a W vacancy near the interface of h-BN on monolayer WSe2, 3.2 Å into the monolayer WSe2 from interface 2, at a site bonded to 6 Se; HSE06+D3(BJ) (remark: one site in one model; this method missed its lab check); A$_{iso}$(77Se) of the atom with the highest spin population, q = +1 26.0 MHz